Calculated properties

Calculations on SiHF⁺ formation from gas-phase SiHFI (e⁻ + SiHFI → SiHF⁺ + I + 2e⁻) with r2SCAN-D4//ωB97X-D3(BJ) (remark: not checked against measurements) yield a thermochemical threshold energy at 0 K of 11.49 eV. With r2SCAN ΔSCF on r2SCAN+rVV10 geometries, we obtain for an O atom (bonded to C, and to Si of the surface) of intact adsorbed HCHO on unpassivated silicon (100) in the p(2×2) tilted-dimer structure (coverage 0.85 × 10¹⁴ cm⁻²) a core-level O 1s binding energy (from the vacuum level of the adsorbate-free surface, calibrated to one measured line) of 536.19 eV. With rev-vdW-DF2//r2SCAN+rVV10, we obtain for the reaction CH3* + H* → CH4(g) (recombinative desorption) at two bonded surface atoms (Ge-CH3 and Ge-H) on otherwise H-saturated Ge(110) (A = 1.36 nm² per surface cell) (remark: r2SCAN+rVV10 missed its lab check on barriers; a higher saddle may lie on the way; the surface rearranged as it relaxed) an activation barrier of 2.27 eV and a reverse barrier (from the adsorbed products) of 1.82 eV. Calculations on a surface O atom (bonded to Si, and to Zr of the adsorbate; 0.2 Å below the adsorbate-free surface's top heavy atom) beside the adsorbed product of the step O-H* + ZrCp(NMe2)3 → O-Zr(C5H5)(NMe2)2* + HNMe2 on α-cristobalite SiO2(101) surface with 4.9 single silanol groups per nm² (coverage 0.61 × 10¹⁴ cm⁻²) with r2SCAN+rVV10 (remark: the product may have lower forms) yield a bond length O-Si of 1.60 Å and a bond length O-Zr (to the adsorbate) of 2.00 Å. With a collision-limit estimate on ωB97M-V//PBE0-D3(BJ), we obtain for the gas-phase reaction InH3(NHMe2) → InH3 + HNMe2 (remark: not checked against measurements) a log10 of an upper bound on the high-pressure rate constant in s⁻¹ (200 °C) of 7.3, a log10 of an upper bound on the high-pressure rate constant in s⁻¹ (300 °C) of 8.9 and a log10 of an upper bound on the high-pressure rate constant in s⁻¹ (400 °C) of 10.1. Calculations on glide on (110) with slip vector 1/2[1-11] in cubic Ta in Im-3m, no. 229 (3% tensile strain normal to the plane, including the work done against the constant normal stress) with PBEsol on r2SCAN geometries (remark: not checked against measurements) yield a unstable stacking fault energy (relaxed only along the normal) of 653 mJ/m². With r2SCAN+rVV10, we obtain for wurtzite Al0.67Sc0.33N with silicon substituted on 12.5% of cation sites and a compensating cation-vacancy concentration of 4.17% of cation sites (zero pressure, one Al24Sc16Si6N48 SQS) a longitudinal sound speed along c at open circuit of 8.88 km/s. With LAK on r2SCAN geometries, we obtain for an O atom (bonded to 1 Ga and 2 Zn; to 1 In and 2 Zn without the defect; 2.41 Å from the defect) at an O vacancy (charge +2; the missing O was bonded to 2 Ga and 1 Zn; nearest metals Ga at 1.8 Å, Ga at 2.0 Å, Zn at 2.3 Å, Zn at 3.0 Å and Zn at 3.7 Å) in InGaZnO4 in a low-density amorphous state at 5.24 g/cm³ (remark: such values missed their lab check; a learned potential made the glass; includes a lasting rearrangement of the glass) a quadrupole coupling C_Q of ¹⁷O of 4.19 MHz.